DFT results

crystal	space group	case	theory	result	experiment
monoclinic Ba3B4O8Cl2	P2/c	-	r2SCAN+rVV10	net magnetic moment μ 0.0 μB/atom	-
cubic FeCo2Ir	Fm-3m	-	r²SCAN	site magnetic moment (max.) 3.13 Bohr magnetons; magnetisation μ0M 1.90 T; abs((N_↑ − N_↓)/(N_↑ + N_↓)) at EF 67 %; FM stabilisation energy against the most favourable competing order 262 meV per magnetic atom	-
orthorhombic technetium tetrachloride	Fdd2	-	r2SCAN+rVV10	ρ 3.50 g cm⁻³; energy relative to the most stable decomposition products 32 meV atom⁻¹; atomization energy per atom 3.39 eV atom⁻¹	TcCl4 (Pbca): density = 3.3 g/cm³
hexagonal yttrium monoiodide	P-6m2	-	r2SCAN+rVV10	theoretical band-gap energy 0.0 eV	-
tetragonal Cd2SeS	I-42d	-	HSE06	V/N 27 Å³ per atom	-
triclinic K5As2O4(N3)3	P1	gap: HSE06, wavelength: 589, thickness: 500	r2SCAN+rVV10 with independent particles and HSE06's gap	ε∞ (IPA) 3.04	-
rhombohedral KCuS	R32	-	r2SCAN+rVV10	ρ 2.98 g cm⁻³; energy relative to the most stable decomposition products 48 meV atom⁻¹; atomization energy per atom 3.52 eV atom⁻¹	-
orthorhombic Rb2OsO4	Amm2	-	r²SCAN	site magnetic moment (max.) 0.67 Bohr magnetons; magnetisation μ0M 0.00 T; FM stabilisation energy against the most favourable competing order -61 meV per magnetic atom	-